Calculated properties

Sc3In3Sb2Te4 (P-1, no. 2)
functional: SevenNet-l3i5 (machine-learned potential)
remark: doubtful: the cell and its end members may not have kept one structure
E_mix (ref. Sc3SbTe2 and In3SbTe2, both C2/c): -7.319 meV per atom